First-principles data

amorphous indium gallium zinc oxide with an atomic ratio of In:Ga:Zn = 2:1:3, Zn atom (neighbours O at 1.97, 2.10, 2.12 and 2.14 Å; H at 1.65 Å; nearest metal Zn at 2.67 Å; 1.65 Å from the defect) at an O vacancy holding one H (charge -1; as H on metal; the missing O was bonded to 1 In and 3 Zn; nearest metals In at 1.6 Å, Zn at 2.0 Å, Zn at 2.0 Å, Zn at 2.2 Å and Zn at 3.1 Å) by r²SCAN (remark: not checked against measurements; a learned potential made the glass; it may ionize in a larger cell; metals trap two of the electrons, and in HSE06 such forms are almost never as stable as charge +1; without the cell's charged background, about 0.2 eV higher per unit of positive charge; with the core hole its sign may differ) -> initial-state Zn 1s binding-energy shift (relative to its element's mean in the defect-free film) 0.24 eV, initial-state Zn 1s binding-energy shift (relative to the same atom without the defect) 0.46 eV
amorphous In-Ga-Zn oxide (In:Ga:Zn = 1:2:1), Zn atom (bonded to 4 O; 2.76 Å from the defect) at an O vacancy holding one H (charge +1; as H on metal; the missing O was bonded to 1 In and 2 Ga; nearest metals Ga at 1.9 Å, In at 2.1 Å, Ga at 2.4 Å, Zn at 2.8 Å and In at 3.6 Å) by r²SCAN (remark: not checked against measurements; a learned potential made the glass; without the cell's charged background, about 0.2 eV higher per unit of positive charge; with the core hole its sign may differ) -> initial-state Zn 1s binding-energy shift (relative to its element's mean in the defect-free film) 0.11 eV, initial-state Zn 1s binding-energy shift (relative to the same atom without the defect) 0.33 eV
am-InGaZnO₄, Zn atom (bonded to 4 O; 3.24 Å from the defect) at an O vacancy with one H 3.4 Å away (charge -1; as H on metal; the missing O was bonded to 3 In and 1 Ga; the metals nearest to the vacant site are Ga at 1.5 Å, Zn at 1.9 Å, Ga at 2.2 Å, Zn at 3.2 Å and Ga at 3.3 Å) by r²SCAN (remark: not checked against measurements; a learned potential made the glass; metals trap two of the electrons, and in HSE06 such forms are almost never as stable as charge +1; without the cell's charged background, about 0.2 eV higher per unit of positive charge; with the core hole its sign may differ) -> initial-state Zn 1s binding-energy shift (relative to its element's mean in the defect-free film) 0.59 eV, initial-state Zn 1s binding-energy shift (relative to the same atom without the defect) -0.15 eV
amorphous Ga-Zn oxide (Ga:Zn = 1:5), Zn atom (bonded to 4 O; 3.52 Å from the defect) at an O vacancy holding one H (charge +1; as H on metal; the missing O was bonded to 1 Ga and 2 Zn; nearest metals Zn at 1.7 Å, Zn at 1.8 Å, Ga at 2.9 Å, Zn at 3.0 Å and Zn at 3.5 Å) by r²SCAN (remark: not checked against measurements; a learned potential made the glass; without the cell's charged background, about 0.2 eV higher per unit of positive charge; with the core hole its sign may differ) -> initial-state Zn 1s binding-energy shift (relative to its element's mean in the defect-free film) -0.33 eV, initial-state Zn 1s binding-energy shift (relative to the same atom without the defect) 0.08 eV